DFT results

Compound	Space group	System	Method	Remark	Result
tetragonal intermetallic Fe2RhAu(100) surface	I4/mmm, No. 139	7.6 Å slab	MS-B86bl	doubtful: it includes the strain energy of another functional's geometry	surface formation energy 2.1 J m⁻²
orthorhombic ZrSSe	Pmn21, No. 31	-	r2SCAN+D3(BJ)	-	a 3.734 Å; unit-cell edge length b 6.453 Å; c-axis length 12.23 Å